First-principles data

According to DFT-r2SCAN, a S substitutional on Te (site 4 of 6) in Zn7SeTe6 (R3m, No. 160) (1 in every 18 substituted) has a lattice constant a of 4.257 Å, a lattice parameter c of 72.89 Å, an avg. dopant–NN distance (4 neighbors) of 2.394 Å and a relative variation of the volume per atom of -1.726 %.
At the r2SCAN+SOC level, a neutral Te vacancy in La4PoTe3 (Pm-3m) (32-atom cell, from the pure elements) (remark: doubtful: it includes the strain energy of another functional's geometry) shows a formation energy of 4.48 eV.
According to DFT-HSE06, a P substitutional on As in K3BAs2 (C2/c, No. 15) (1 in every 8 substituted) has a calculated largest gap near EF of 2.016 eV and a calculated energy gap between occupied and unoccupied states of 2.016 eV.
According to DFT-r2SCAN, a Co substitutional on Zn (12-fold site) in Zn3Hf3N (Fd-3m, No. 227) (1 in every 12 substituted) has a substitution energy E_sub of 0.15 eV.
At the HSEsol level, a neutral vacant Si site (site 4 of 6) in SnSi3C (Cm, No. 8) (cell size N_atoms = 30) (remark: doubtful: the cells may differ in a second way, such as a distortion that only some of them made, so their differences needn't come from the stated change) shows a density of states within about 0.4 eV of the Fermi energy of 0.099 states/eV per atom.
According to DFT-r2SCAN, Pd4LaSr3 (P4/mmm, No. 123) has a density of states within about 0.4 eV of the Fermi energy of 0.353 states/eV per atom.
According to optPBE-vdW, an Al substitutional on Ge in Zr5GeSb3 (P6_3/mcm, No. 193) (1 in every 4 substituted) has a density of states within about 0.4 eV of the Fermi energy of 0.481 states/eV per atom.
At the DFT-r2SCAN level, the (10-11) Rh3W surface (P6_3/mmc, No. 194) (12.7-Å-thick slab) shows an E_vac − EF of 4.61 eV.
At the r2SCAN+D3(BJ)-ATM level, a neutral Au vacancy in CaAuBi2 (P4/nmm) (32-atom cell, from the pure elements) shows a formation energy of 0.35 eV.
According to r2SCAN+D4, the (010) Zn2CdO3 surface (Cc, No. 9) (5.0-Å-thick slab) has a VBM depth below vacuum of 5.43 eV.
At the DFT-PBEsol level, PtHfGe (P-62m, No. 189) shows a density of states within about 0.2 eV of the Fermi energy of 0.375 states/eV per atom.
At the DFT-r2SCAN level, the (110) α-dicobalt silicide surface (7.3-Å-thick slab) shows a net magnetization of 0.84 Bohr magnetons per atom.